Calculated properties

When orthorhombic Ga1 O4 V1 [Cmcm, No. 63] (uniaxially strained by -1.5% along [100]) is calculated with PET-OMat-S+D3(BJ) (machine-learned potential), the strain energy per atom is 1.555 meV atom⁻¹ and the longitudinal stress in uniaxial tension (+) or compression (−) is -2.790 GPa.
We ran PBEsol on tetragonal Co2 Fe1 Ni1 [I4̄m2, No. 119] (-1.6% isotropic strain within the (001) plane) and found that its DOS near EF (about ±0.2 eV) is 0.877 states/eV per atom, its average electron speed at the Fermi level is 3.124 10⁵ m/s, its spin polarization P close to the Fermi level is -52.98 %, its highest spin moment of any atom is 2.526 μB, its MAE (positive for easy axis) is 0.051 meV atom⁻¹ and its magnetocrystalline anisotropy constant K (K > 0 for an easy axis) is 0.788 MJ/m³.